- osmium (Os) (P6_3/mmc), unsupported (11-20) film with a thickness of 1.1 nm, made, 8 atomic layers: PBEsol on rescaled r²SCAN geometries (remark: not checked against measurements; the relaxation wasn't fully converged) excess energy over the bulk crystal (0 K) 0.734 eV/atom, excess energy per nominal surface area (0 K) 4.62 J/m²
- cobalt disilicide (CoSi2) (Fm-3m), free-standing [100] nanowire (d = 0.42 nm), 6 atoms per repeat, as Co2Si4: r2SCAN (remark: not checked against measurements; magnetic here, unlike the bulk, perhaps spuriously) excess energy over the bulk crystal (0 K) 1.703 eV/atom, excess energy per nominal surface area (0 K) 2.31 J/m²